DFT results

1. bare amorphous HfO2, etch step CF3I(g) → CF3 (on 1 Hf and 1 O) + I (on 1 Hf) (CF3I breaking its C-I bond), 1.19 nm² cell: RPBE//r2SCAN+rVV10 (remark: not checked against measurements; one patch of a glass that a learned potential made) adsorption energy before reaction (negative if bound) -0.02 eV, reaction energy ΔEr from the isolated reactants to the product -0.59 eV
2. SiOCH, modeled as methylated amorphous SiO2 with 2.8 Si-CH3 and 1.4 OH per nm², reaction C3H9Si* + H2 → C3H10Si + H* at a full inhibitor layer of (dimethylamino)trimethylsilane (bound by SiMe3(NMe2) + H* → SiC3H9* + C2H7N; 0.7 per nm²), 1.45 nm² cell: r2SCAN+rVV10 (remark: one patch of a glass that a learned potential made; the slab may have a lower form) transition-state Bader charge of the reacting O atom -1.56 e, transition-state Bader charge of the reacting Si atom 2.95 e
3. Si2H6* → 2 SiH3* on Cl-precovered Rh(111) (4.0 Cl/nm²), 1.01 nm² cell: harmonic transition-state theory on RPBE//rev-vdW-DF2 (remark: the path may rise further; any barrier to entering the layer is left out; only an estimate, as no saddle converged; further bonds break past the saddle) log10(reaction probability per collision from the gas) at 300 °C, site blocking by the layer ignored -7.1
4. 2-cation-layer free-standing (0001) slab of hexagonal wurtzite GaN (P63mc), 2×2 cell, with 1 × (N³⁻ added on the positive face and N³⁻ taken off on the negative face) per 35 Å² cell, faces named by its polarization as cut: r2SCAN+rVV10 (remark: not checked against measurements; the film left that phase as it relaxed, and what it became depends on the search; the phase may yet survive in DFT) surface excess stress per side of the slab, parallel to the 6.37 Å cell axis (negative if compressive) 1.64 N/m, excess in-plane normal force per unit width per face perpendicular to the 6.37 Å cell edge (positive in tension) 1.41 N/m, absolute excess shear stress per surface along the 6.37 Å lattice vector 0.19 N/m
5. a-InGaZnO (In:Ga:Zn = 1:3:2), Zn atom (neighbours O at 1.90, 1.99, 2.03 and 2.09 Å; nearest metal Ga at 3.03 Å; 4.69 Å from the defect) at an O vacancy holding one H (charge 0; as H on metal; the missing O was bonded to 1 In, 1 Ga and 1 Zn; nearest metals Zn at 1.9 Å, In at 2.2 Å, Ga at 2.9 Å, Zn at 3.3 Å and Zn at 3.7 Å): HSE06 on r2SCAN geometries (remark: not checked against measurements; a learned potential made the glass; the isotropic part lacks core polarization; this form is never the stable one in HSE06) isotropic ⁶⁷Zn hyperfine coupling constant 12.7 MHz, principal ⁶⁷Zn hyperfine coupling constant of smallest magnitude 11.9 MHz, ⁶⁷Zn hyperfine coupling Ayy (intermediate-magnitude principal value) 12.2 MHz, principal value of A(⁶⁷Zn) with the largest magnitude 14.0 MHz
6. amorphous In-Ga-Zn oxide (In:Ga:Zn = 2:2:1), O atom (bonded to 2 Ga and 2 Zn; to 2 Ga and 1 Zn without the defect; 2.36 Å from the defect) at interstitial H (charge +1; as a hydroxyl; nearest metals Zn at 2.4 Å, In at 2.4 Å, Zn at 2.6 Å, Ga at 2.7 Å and Zn at 2.9 Å): LAK on r2SCAN geometries (remark: such values missed their lab check; a learned potential made the glass) ¹⁷O quadrupolar coupling constant C_Q 1.38 MHz
7. a-InGaZnO (In:Ga:Zn = 2:1:1), O atom (bonded to 2 In and 1 Ga; 3.08 Å from the defect) at interstitial H (charge -1; as H on metal; nearest metals In at 1.9 Å, In at 2.0 Å, Ga at 3.2 Å, Ga at 3.3 Å and In at 3.3 Å): DFT-r2SCAN (remark: not checked against measurements; a learned potential made the glass; usually not the lowest form at this charge; without the cell's charged background, about 0.2 eV higher per unit of positive charge; with the core hole its sign may differ) ΔEB(O 1s, initial state) with respect to the pristine-film O average 0.38 eV, O 1s BE shift (initial state only, same atom, defective minus pristine) -0.06 eV
8. H-covered Si(001)-2×1, reaction Cl(g) + H* → HCl(g) (abstraction by a radical) at a surface Si atom, 2.36 nm² cell: HSE06-D3(BJ)//r2SCAN+rVV10 with a ωB97M-V cluster correction (remark: not checked against measurements; an electron probably moves on adsorption; other bonds change too; the surface has already gained unpaired spins) adsorption energy before reaction (negative if bound) -1.75 eV
9. InGaZnO4 in a low-density amorphous state at 5.53 g/cm³, Ga atom (bonded to 4 O; 2.91 Å from the defect) at an O vacancy holding one H (charge -1; as H on metal; the missing O was bonded to 2 In and 1 Ga; nearest metals Ga at 2.0 Å, In at 2.6 Å, In at 2.9 Å, Ga at 2.9 Å and Zn at 3.3 Å): HSE06 on r2SCAN geometries (remark: such values missed their lab check; a learned potential made the glass; metals trap two of the electrons, and in HSE06 such forms are almost never as stable as charge +1) ⁷¹Ga QCC (C_Q) 13.7 MHz
10. aluminum antimonide in F-43m, cubic, O at an interstitial site: DD-RSH-CAM (remark: a further charge may be stable; a lower state may be missing; this method missed its lab check) most positive thermodynamically stable charge state 0.00 e, lowest thermodynamically stable charge state -2 e
11. Mo_2 on Si(111) terminated with 1 ML CH3, counted as one CH3 per top Si atom, lowest form found, unreacted with the surface: DFT-PBEsol (remark: the same calculation in r2SCAN+rVV10 missed its lab check; an atom lies within the surface; includes the cost of raising sunken adatoms to the surface; rests on an intact structure that is metastable against reacting with the surface) energy per atom to break the cluster up completely into isolated adatoms on the surface -1.02 eV, adatom detachment energy (one atom, final state an isolated adatom) -2.04 eV
12. C in P63/mmc, graphitic structure, in shear on (0001) along [2-1-10], other stresses relaxed: optB88-vdW (remark: the same calculation in r2SCAN+rVV10 missed its lab check; so low a stress is rough, and there may be a later peak) theoretical shear strength at the first true-stress peak 0.22 GPa
13. gaseous W(NH3), name: amminetungsten: ωB97X-D3(BJ) distance between W and N 2.197 angstrom
14. bare Ru(0001), reaction benzaldehyde → C7H5O* + H* (by C-H scission), 1.01 nm² cell, gas at 10 Pa: transition-state theory on r2SCAN+rVV10 (remark: this method missed its lab check on sticking probabilities) Arrhenius Ea of the reaction from the adsorbed state at 250 °C 0.34 eV, log10 of the pre-exponential factor for the reaction from the adsorbed state in s⁻¹ at 250 °C 13.1, log10(k/s⁻¹) from the adsorbed state at 250 °C 9.8, common logarithm of the rate coefficient for the reverse process (per second) at 250 °C 7.9, log10 of the reactive uptake coefficient at 250 °C 0.0
15. Ga vacancy near the interface of Al2O3 on GaN(0001), 0.8 Å into the GaN from interface 1, the Ga face, (0001), of GaN against Al2O3, at a site bonded to 3 N + 1 O: DFT-r2SCAN (remark: one site in one model; includes a wider rearrangement of the stack; not converged with the cell's size; the same calculation in HSE06 missed its lab check) effective correlation energy U for defect charge q = -2 0.47 eV
16. regular Si-Si bond with added O near the interface of Si4O5N2 on Si(001), 1.0 Å into the Si from interface 1: HISS (remark: one site in one model; shallow levels aren't counted) thermodynamically stable charge state across the entire band gap of Si 0.00 e
17. the second transition state in the aqueous cleavage of the Si-O bond of Si(OH)3-OSiH3 (a cluster model of SiO2) by HF, 2 further explicit waters, etchant at 1 mol/L, associative path; at this point: H transfer: ωB97M-V/SMD//B3LYP-D4 WBI of the Si–O bond to the leaving group 0.45, IAO partial charge of the central Si 1.91 e, leaving O atom charge (IAO) -0.93 e
18. wurtzite AlN with Zn on 8.33% of the cation sites and Ti on 8.33% of the cation sites, (0001) film at -2% biaxial strain, one quasi-random Al40Zn4Ti4N48 cell: r2SCAN+rVV10 average effective coordination number of Al 4.0, average length of bonds to Al 1.871 angstrom, average effective coordination number of Zn 4.0, average length of bonds to Zn 2.003 angstrom, average effective coordination number of Ti 4.0, average length of bonds to Ti 1.907 angstrom
19. gaseous NbCl4(SMe): PBE0-D3(BJ) shortest Nb–Cl bond distance between the central atom and a ligand 2.272 angstrom, longest Nb–Cl coordination distance at the Nb center 2.309 angstrom, central-atom-to-ligand Nb-S distance 2.345 angstrom, IAO charge on the central Nb 1.21 e, central-atom Nb charge from Bader charge analysis 2.32 e
20. zinc-blende gallium arsenide in F-43m, cubic, O dopant on an As site, charge +1, no free-carrier scattering: HSE06 (partly with r2SCAN force constants) + T-matrix and Boltzmann transport (remark: the same calculation in r2SCAN missed its lab check on dopants that give free carriers; the defect's scattering is probably a little low) defect concentration giving ΔκL/κL,0 = −10% at 300 K 6.8e+18 cm^-3, defect concentration giving ΔκL/κL,0 = −50% at 300 K 1e+20 cm^-3
21. amorphous Hf2Si2O5N2, reaction Si-N + H2O → Si-OH + H-N of one molecule with one Si-N bond, at one 1.69 Å bond picked as typical, with the attacked Si bonded to 2 O and 2 N, and the leaving N to 3 Si at angles of 120° and 151° to the bond, before the molecule comes: r2SCAN+rVV10 (remark: a learned potential made the glass) net charge on the attacked Si by Bader partitioning 3.16 e, leaving N Bader charge -2.32 e
22. an adatom of F on free-standing monolayer 1T-SnS2: dielectric-dependent range-separated hybrid r2SCAN (remark: the same atoms are lower as another defect; one charge is never the lowest in HSE06 (negative U); such values missed their lab check) (+1/0) charge transition level above the VBM 1.91 eV, (+1/0) charge transition level below the CBM 1.67 eV, (+1/0) charge transition level relative to the vacuum level -6.12 eV, (0/−1) charge transition level above the VBM 1.88 eV, (0/−1) charge transition level below the CBM 1.70 eV, (0/-1) charge transition level relative to the vacuum level -6.14 eV
23. SiF* → F* + Si* on Ir(211): harmonic transition-state theory on rev-vdW-DF2 (remark: this method missed its lab check on barriers) log10 k_fwd (s⁻¹) at 200 °C -7.1, log10 k_fwd (s⁻¹) at 300 °C -3.6, log10 k_fwd (s⁻¹) at 400 °C -1.1, log10(k_rev/s⁻¹) at 300 °C, per site at unit coverages 6.7
24. gas-phase dissociative ionization e⁻ + SiCl3(acac) → SiCl2(acac) + Cl⁺ + 2 e⁻, acac: acetylacetonato: r2SCAN-D4//ωB97X-D3(BJ) (remark: not checked against measurements) Eth (thermochemical, 0 K) 15.85 eV
25. atomic C adlayer on Al/Rh-terminated RhAl(110), 1.01 nm² cell: rev-vdW-DF2 (remark: the surface itself rearranges; may be far too high, as forms that rebuild the surface were set aside) Φ at 9.9 adsorbates per nm² 4.56 eV, mean Bader partial charge summed over each adsorbate, at 9.9 adsorbates per square nanometer -1.47 e
26. gaseous Si(N(CH3)2)3: ωB97X-D3(BJ) dipole moment 1.00 D
27. gas-phase reaction Ni(CO)3(NCMe) → Ni(CO)3 + MeCN, NCMe: acetonitrile: a collision-limit estimate on CCSD(T)//PBE0-D3(BJ) (remark: not checked against measurements) log10 k∞ (s⁻¹), upper bound, 200 °C 9.0, log10 k∞ (s⁻¹), upper bound, 300 °C 10.5, log10 k∞ (s⁻¹), upper bound, 400 °C 11.5
28. amorphous TiO2 with 4.1 OH/nm², reaction O-H* + MoO2Cl2 → O-MoO2Cl* + HCl at a full inhibitor layer of 3-hexyne (bound by hexyne + H* → C6H11*; 2.7 per nm²), 1.46 nm² cell, gas at 10 Pa: transition-state theory on optB88-vdW//r2SCAN+rVV10 (remark: not checked against measurements; one patch of a glass that a learned potential made; the separated products may be too high; with estimated vibrations) Arrhenius activation energy for product desorption into the gas phase at 400 °C 0.43 eV, log10 of the rate coefficient for desorption of the gaseous product in s⁻¹ at 400 °C 11.8
29. CH2(a) → CH(a) + H(a) on the Mo(110) facet: r2SCAN+rVV10//rev-vdW-DF2 (remark: not checked against measurements) reaction energy E_rxn, non-interacting separate adsorbates -0.85 eV
30. the reaction SiHCl* → SiH* + Cl* on Si-terminated Mo5Si3(110): optB88-vdW//rev-vdW-DF2 (remark: the same calculation in rev-vdW-DF2 missed its lab check) forward activation barrier from the adsorbed reactant 0.82 eV
31. O substitutional at the Se site of freestanding single-layer 2H-WSe2: r2SCAN+rVV10 (remark: a lower bound, as the guest's own compounds aren't counted; not checked against measurements) energy of formation when neutral, tungsten-rich, taking oxygen from O2 gas -2.57 eV, energy of formation when neutral, selenium-rich, taking oxygen from O2 gas -1.76 eV
32. a-Si:H with C_H = 10 at.% (simulation cell: H12Si108), one NH3 molecule: r2SCAN+rVV10 (remark: not checked against measurements; a learned potential made the glass; in some cells counted from a lower form of the glass) binding energy at the deepest site in the host (free gas as zero, negative if bound, median across 5 cells) -1.16 eV, dissolution energy at the most favorable site including zero-point energy (referenced to the free gas, negative for binding, median across 5 cells) -1.04 eV